First-principles data

When the reaction Ti(CH3CH(CH3)O)* → Ti(CH3C(CH3)O)* + H* on Si/Ti-terminated C54-TiSi2(131) (axes a < b < c) is calculated with r2SCAN+rVV10//rev-vdW-DF2 (remark: this method puts whole depositions too far uphill), the ΔE_rxn (species adsorbed separately) is 0.37 eV. When the In_Ga–V_N center in gallium(III) nitride (charge +2, spin 1/2, about Cs symmetry, nucleus: Ga with 4 N at 1.92 to 1.95 Å, 3.22 Å from the atom with the most spin) is calculated with HSE (remark: rough, as it's sensitive to the k-mesh; the isotropic part lacks core polarization), the smallest-magnitude principal value of the ⁶⁹Ga hyperfine tensor is 22.0 MHz, the gallium-69 hyperfine parameter along the principal axis of second-strongest coupling is 22.3 MHz and the ⁶⁹Ga principal hyperfine coupling constant (largest in magnitude) is 24.8 MHz. We ran PBEsol on r2SCAN geometries on Mn migration by the vacancy mechanism in ZrC in Fm-3m (on C's site, paired with a vacancy of C) (remark: the same calculation in r2SCAN missed its lab check; a lower path may be missing) and found that its activation energy for diffusion with a frozen-in vacancy concentration is 1.50 eV. When vacancy-mediated migration of Bi in moly disilicide in I4/mmm, No. 139 (Si-substitutional, in a pair with V_Si, rich limits at Δμ_i = 0 or zero vacancy formation energy, whichever is reached first, without other compounds) is calculated with r²SCAN (remark: this method missed its lab check; may not be converged with the cell's size; diffusion in real samples may be far faster), the E_a for diffusion, equilibrium c_v, Mo-rich is 1.53 eV and the E_a for diffusion, equilibrium c_v, Si-rich is 2.24 eV. When randomly located scandium vacancy defects (V_Sc) in intermetallic Sc2Al in P6_3/mmc, No. 194 (concentration 9% on the scandium sublattice, 5.9 per 100 sites overall) is calculated with LDA on PBEsol geometries (remark: many defects may have changed form on relaxing), the Fermi-level DOS per atom is 1.1 states/(eV atom). When the nearest metal to an H on metal at interstitial H (charge -1) in a-GaZnO (Ga:Zn = 1:5) is calculated with r2SCAN ΔSCF (remark: not checked against measurements; a learned potential made the glass; without the cell's charged background, about 0.2 eV higher per unit of positive charge; some sites include a lasting rearrangement of the glass; most sites probably have a lower form), the average Zn 2p binding energy shift for 26 sites occupied by Zn, with respect to the Zn average in the defect-free film is 0.03 eV, the minimum Zn 2p core-level shift (CLS) across 26 Zn sites, referenced to the mean Zn binding energy in the defect-free film is -0.49 eV, the Zn 2p core-level binding energy shift relative to the Zn average in the defect-free film (maximum over 26 sites where the atom is Zn) is 0.48 eV, the site-averaged zinc 2p core-electron binding energy shift (ΔCEBE) for the 23 sites bonded to 3 oxygen and 1 hydrogen atoms, relative to the zinc mean in the defect-free film is 0.08 eV and the site-averaged zinc 2p core-electron binding energy shift (ΔCEBE) for the 3 sites bonded to 4 oxygen and 1 hydrogen atoms, relative to the zinc mean in the defect-free film is -0.33 eV. We ran r2SCAN on r2SCAN+rVV10 geometries on one CO2 molecule in GeSe2 in the amorphous state (at one supercell's bottleneck, with a closest O–Se contact of 2.97 Å and its centre 2.13 Å from the nearest atom of the empty host) (remark: not checked against measurements; a learned potential made the glass) and found that its permeation barrier (highest point on the lowest-barrier path through the glass, relative to the free gas) is 0.58 eV and its E_TS − E_min for diffusion (TS: highest point of the easiest path through the glass, min: lowest-energy site) is 0.79 eV. When the reaction W(s) + Si2H6(g) → WSi2(s) + 3 H2(g) is calculated with RPBE//rev-vdW-DF2 (remark: not checked against measurements), the reaction energy from total electronic energies is -1.04 eV, the Gibbs free energy change at 200 °C for gaseous reactants and products each at 1 bar is -2.00 eV, the Gibbs free energy change at 300 °C for gaseous reactants and products each at 1 bar is -2.17 eV and the Gibbs free energy change at 400 °C for gaseous reactants and products each at 1 bar is -2.35 eV. We ran B2GP-PLYP-D3(BJ)//ωB97X-D3(BJ) on the gas-phase dissociative electron attachment e⁻ + SeCl(OSiMe3) → SeCl⁻ + OSiMe3 (remark: not checked against measurements) and found that its thermodynamic threshold energy at 0 K is 0.53 eV. When Al substituted at Ni sites of the NiAl(110)/wurtzite AlN(000-1) coincidence interface, N-terminated on the AlN side (antisite defect on the most open Ni site, 0.93 nm² of interface per antisite atom, 8:11 commensurate surface cells, in-plane rotation 12.4°, AlN strained 3.7% and -2.7%) is calculated with r²SCAN (remark: not checked against measurements; an idealized interface, with no sites tried inside the AlN), the E_seg relative to a substitutional site in bulk NiAl (negative if bound) is -1.68 eV. When the reaction Si-H* + Ti(NMe2)4 → Si-NMe2* + TiH(NMe2)3 (ligand's swap with surface hydrogen) on Si(100)-(2×1) with a monolayer of hydrogen (one H on every dimerized Si) (cell area 1.18 nm²) is calculated with RPBE//r2SCAN+rVV10 (remark: not checked against measurements), the E_a (largest rise from a local minimum to a saddle point) is 1.81 eV, the saddle-point energy relative to the reactant asymptote is 2.26 eV, the reverse barrier, largest rise from a minimum to a saddle is 0.33 eV and the maximum rise in energy from any state to a later one on the full reaction and desorption profile is 2.26 eV. We ran RPBE//rev-vdW-DF2 on the reaction Si2H6* → 2 SiH3* on Ru/Si-terminated CsCl-type RuSi(110) precovered with 2.1 tmm per nm² (0.97 nm² cell, tmm: trimethylenemethane) (remark: not checked against measurements; an adsorbate has partly split; it may split as it lands) and found that its ΔE_rxn (species adsorbed separately) is -0.56 eV. We ran r2SCAN+rVV10 on the band of the symmetric Ru-C stretch of C bonded to O and Ru (one mode per cell) at the reacting site after the step Ru(chd)(CO)3 → Ru(chd)(CO)2* + CO (chd = 1,3-cyclohexadiene) on β-Si3N4(0001) surface terminated with 6.0 NH2 and 6.0 NH per nm² (1.5 nm² surface cell) (remark: not checked against measurements; the product may have lower forms; less sure, as it couples to atoms that were held) and found that its surface-normal component of the infrared intensity per cell is 0.3 km/mol. When La- and Ta-codoped o-Hf0.5Zr0.5O2 (Pca2₁), La at 6.25% and Ta at 6.25% of the cation sublattice (ε = -2% (biaxial), (001) film, Hf14Zr14La2Ta2O64 SQS supercell, uniform P reversal, oxygen moving across the cation planes via a Pbcm structure) is calculated with GGA-PBEsol (remark: not checked against measurements), the polarisation switching barrier is 121.7 meV per formula unit, the ΔE between final and initial polarization states, E_final − E_initial, with dopants kept on their original sites is -0.2 meV per formula unit and the half of the polarisation reversal 2P_s along the c-axis is 67.7 μC/cm². When an O atom (bonded to 2 Ga and 2 Zn; 3.00 Å from the defect) at an O vacancy holding one H (charge +1; as H on metal; the missing O was bonded to 2 Ga and 1 Zn; nearest metals Ga at 1.8 Å, Zn at 2.0 Å, Ga at 2.8 Å, Zn at 3.3 Å and Ga at 3.5 Å) in amorphous indium gallium zinc oxide with an atomic ratio of In:Ga:Zn = 1:3:2 is calculated with r²SCAN (remark: not checked against measurements; a learned potential made the glass; includes a lasting rearrangement of the glass; without the cell's charged background, about 0.2 eV higher per unit of positive charge; with the core hole its sign may differ), the ΔE_B(O 1s, initial state) with respect to the pristine-film O average is 0.18 eV and the O 1s binding energy shift without final-state effects, relative to the same atom in the absence of the defect is -0.28 eV. When tin-doped AlSb (F-43m) with a dopant concentration of 2.7×10²⁰ atoms/cm³ (1.56% of the aluminum replaced) (non-SOC calculation, ordered array of charge-neutral dopants, undoped r2SCAN+rVV10 cell parameters) is calculated with TASK on r2SCAN geometries (remark: not checked against measurements), the calculated E_g(doped) − E_g(undoped), taken between host-like band edges is 0.011 eV. When Cu substituting for Si at the (101) twin boundary in MnP-type NiSi (0.99 solute atoms per nm²) is calculated with RPBE (remark: not checked against measurements; a lower structure may exist), the energy of segregation from the same kind of site in bulk NiSi to the most stable site (negative if bound) is -0.12 eV. When a free-standing (101) film of 6 cation layers cut from tetragonal (P42/nmc) ZrO2 (indexed on a 3.6 × 3.6 × 5.2 Å cell, bare, doped with 2 Lu for Zr and 1 O vacancy per 45 Å² cell, dopants in the second cation layer) is calculated with one-shot HSE06 on r2SCAN+rVV10 orbitals and geometries (remark: the same calculation in r2SCAN+rVV10 missed its lab check; the doped film is only metastable with the dopants in the middle), the segregation energy of Lu from the film's middle, negative if favorable is -0.449 eV per Lu. When the reaction O-H* + O-SnMe(NMe2)2* → (O)2SnMe(NMe2)* + HNMe2 (later ligand exchange; following O-H* + SnMe(NMe2)3 → O-SnMe(NMe2)2* + HNMe2; the grafted Sn is bonded to one O of the surface) on amorphous SiO2 with a surface OH density of 4.1 nm⁻² (cell area 1.45 nm²) is calculated with HSE06-D3(BJ)//r2SCAN+rVV10 (remark: not checked against measurements; one patch of a glass that a learned potential made), the reaction energy ΔE with the products at infinite separation is 0.63 eV, the best-site reaction energy to the separated products is 0.49 eV, the reaction energy excluding product desorption is -0.32 eV and the gaseous product desorption energy is 0.95 eV. We ran optB88-vdW//rev-vdW-DF2 on Al(C2H5)Cl2 adsorbed on Al-terminated D023-ZrAl3(110) (remark: the same calculation in rev-vdW-DF2 missed its lab check) and found that its ΔE_ads (negative for stable adsorption) is -2.00 eV and its formation energy taking Al(s), CH4(g), HCl(g) and H2(g) as the reference states is -3.01 eV. When the product adduct Mo(N(CH3)2)3(HCOO)···HN(CH3)2 of the gas-phase protolysis of Mo(N(CH3)2)4 by HCOOH (multiplicity: singlet) is calculated with PW6B95-D3(BJ)//ωB97X-D3(BJ) (remark: not checked against measurements), the enthalpy at 298 K with respect to the infinitely separated reactants is -110.5 kJ/mol. When the V_B–H_i center in zinc-blende boron nitride (q = +1, S = 3/2, approximately C_3v symmetry) is calculated with PBEsol on HSE06 geometries (remark: a state with opposed spins is lower; not HSE06's ground state; not a gapped ground state in this method), the spin population summed over all B atoms is 0.09 electrons, the spin population summed over all H atoms is 0.05 electrons and the spin population summed over all N atoms is 2.86 electrons. When La- and Ta-codoped o-HfO2 (Pca2₁), La at 6.25% and Ta at 6.25% of the cation sublattice (biaxially strained (0%) (001) film, single Hf28La2Ta2O64 SQS, coherent polarization reversal through the tetragonal structure) is calculated with DFT-LDA (remark: the same calculation in r2SCAN+rVV10 missed its lab check; the tetragonal structure is distorted; real films switch at far lower fields), the theoretical intrinsic coercivity from the steepest slope of the polarization-reversal path, forward is 13.1 MV/cm and the theoretical intrinsic coercivity from the steepest slope of the polarization-reversal path, backward is 14.9 MV/cm. When the gas-phase dissociation Nb(O)H(OiPr)2 → NbH(OiPr)2 + O is calculated with B2GP-PLYP-D3(BJ)//ωB97X-D3(BJ) (remark: not checked against measurements), the bond dissociation energy at 0 K is 7.84 eV. When H2O* → OH* + H* on Ru(0001) at an hfac precoverage of 1.3 nm⁻² (1.59 nm² cell, hfac: hexafluoroacetylacetonate) is calculated with harmonic transition-state theory on r2SCAN+rVV10//rev-vdW-DF2 (remark: the same calculation in rev-vdW-DF2 missed its lab check on clean surfaces' barriers; the barrier may be too high, as the path starts above the reactants' lowest state; any barrier to entering the layer is left out), the log10 of the reactive sticking probability at 300 °C, assuming no blocking by the layer is -2.7. We ran rev-vdW-DF2 on an ordered monolayer of the phosphonic acid C4H11O3P (R-PO(OH)2 → RPO3H* + H*, R = butyl, H* on a surface anion) on bare tetragonal SrTiO3(001), TiO2-ended (remark: this kind of calculation missed its lab check; at one density or more, a proton has passed between the heads, so the equation gives their average form) and found that its surface coverage that minimizes the energy per molecule (out of 2.2, 3.3 and 4.95) is 3.30 molecules/nm². We ran rev-vdW-DF2//r2SCAN+rVV10 on the etch step (*NH)2(*O)Si(OH) + HF(g) + NH3(g) → (*NH)2(*O)SiF + H2O(g) + NH3(g) (HF replacing OH, with NH3 as the proton's relay) on amorphous Si2N2O with 1.7 NH2, 3.4 OH and 3.4 NH per nm² (at the Si that starts bonded to O at 1.62, O at 1.66, N at 1.70 and N at 1.73 Å, whose 1.62 Å bond breaks, 1.18 nm² cell) (remark: not checked against measurements; its edge-sharing tetrahedra may be unusually reactive; one patch of a glass that a learned potential made; one site of one small amorphous model; the surface is metastable, as it has a lower form) and found that its ΣE(isolated products) − ΣE(isolated reactants) is -0.25 eV, its E(adsorbed products) − E(separated reactants) is -0.98 eV and its E_des (both gaseous products together) is 0.74 eV. When rutile GeO2 (P42/mnm) with Cl/(Cl+O) = 3.12% (2.2×10²¹ cm⁻³) (periodically repeated neutral dopants, lattice constants fixed at the undoped r2SCAN values, no SOC) is calculated with HSE06 on r2SCAN geometries (remark: not checked against measurements), the zone-folding-corrected Fermi velocity ratio v_F(doped)/v_F(undoped band) is 0.96, the Fermi-surface spectral weight of the unfolded band is 93 %, the Cl band character at E_F is 2.9 % and the replaced-atom character of the undoped band at the Fermi surface is 1.4 %. We ran r²SCAN on a Zn atom (bonded to 4 O; 2.38 Å from the defect) at interstitial H (charge +1; as a hydroxyl; nearest metals Zn at 2.4 Å, Zn at 2.4 Å, Zn at 2.7 Å, In at 2.8 Å and Ga at 2.9 Å) in low-density amorphous InGaZnO4 (5.24 g/cm³) (remark: such values missed their lab check; a learned potential made the glass; includes a lasting rearrangement of the glass) and found that its ⁶⁷Zn quadrupolar coupling constant C_Q is 19.3 MHz and its electric-field-gradient (EFG) asymmetry η is 0.45. We ran r2SCAN ΔSCF on the Y_Al–Zn_Al center in sapphire (aluminium oxide) (charge -1, atom: Zn with 6 O at 1.91 to 2.24 Å, part of the defect) (remark: such values missed their lab check, which had only other elements) and found that its ΔE_B(Zn 2p) relative to Zn_Al (q = -1) is 0.13 eV, its initial-state Zn 2p binding-energy shift with respect to the Zn_Al defect with charge -1 is 0.21 eV and its core-hole screening contribution to the Zn 2p binding-energy shift with respect to substitutional Zn_Al with charge -1 is -0.08 eV. We ran DD-r2SCAN on Os_Al in aluminium nitride (total magnetic moment 1 μB for q = +2 and 0 μB for q = +1) (remark: from an extrapolated curve; such barriers missed their lab check, and real ones can be far lower) and found that its hole capture barrier E_b (classical, CCD, initial charge state q = +1) is 0.53 eV. We ran HSE06 ΔSCF on r2SCAN geometries on an O atom (of a hydroxyl; neighbours In at 2.23 Å (which has 6 O), In at 2.26 Å (6 O), In at 2.48 Å (6 O); H at 0.977 Å; 0.98 Å from the defect) at interstitial H (charge -1; as a hydroxyl; nearest metals In at 2.4 Å, In at 2.7 Å, In at 2.8 Å, Ga at 2.9 Å and In at 3.4 Å) in amorphous indium gallium zinc oxide with an atomic ratio of In:Ga:Zn = 10:1:1 (remark: a learned potential made the glass; the structure isn't a minimum in HSE06; it may ionize in a larger cell; metals trap two of the electrons, and in HSE06 such forms are almost never as stable as charge +1; includes a lasting rearrangement of the glass; without the cell's charged background, about 0.2 eV higher per unit of positive charge) and found that its XPS chemical shift ΔE_b of the O 1s level relative to its mean in the defect-free film is 1.55 eV.